Simulation summary

## triclinic Ge8Se7S in P-1
DD-r2SCANH with spin-orbit coupling results
calculated band gap: 1.42 eV

## zinc-blende ZnS
PBEsol, with HSE06's band energies results
momentum relaxation time of holes: 23 fs
hole mobility from full matrix elements, along the best axis: 47 cm²/(V s)
size of the Seebeck coefficient with 10¹⁸ holes per cm³, by that model: 510 μV/K
holes' density-of-states mass on HSE06's bands: 1.48 mₑ
weighted electron mobility, the mobility times the density-of-states mass to the power 3/2: 40 cm²/(V s)
weighted hole mobility, the mobility times the density-of-states mass to the power 3/2: 83 cm²/(V s)

## Ba2CaUO6 in P21/c
r²SCAN results
density: 6.58 g/cm³
energy above competing phases: -52 meV/atom
cohesive energy: 6.26 eV/atom

## monoclinic Mg3Al14O24 (magnesium aluminum oxide) in Cm
r²SCAN results
volume: 9.4 Å³ per atom

## rhombohedral PbSb2Te4 (0001) surface in R-3m
r2SCAN+rVV10 results
surface energy: 0.16 J/m²

## tetragonal Ga4SnSb2Te in I-42m, temperature: 600, bands: hse06, doping: 19
r2SCAN's bands fitted to HSE06's (with spin-orbit coupling) results
band gap of the bands used, in HSE06 with spin-orbit coupling, negative for an overlap: 0.63 eV

## orthorhombic BaZnGeSe4 in Ama2
r²SCAN results
largest coupling of a longitudinal thickness vibration: 0.415 %
largest longitudinal piezoelectric strain coefficient: 3.9 pC/N
largest longitudinal piezoelectric stress coefficient: 0.12 C/m²
largest transverse coefficient e31,f of a clamped film: 0.10 C/m²
largest longitudinal piezoelectric voltage coefficient: 50.8 mV m/N
largest harvesting figure e31,f²/ε: 0.1 GPa

## triclinic Cu2InAlSe3S in P1
DD-r2SCANH with spin-orbit coupling results
excess of the least direct gap over the band gap by DD-r2SCANH: 0.00 eV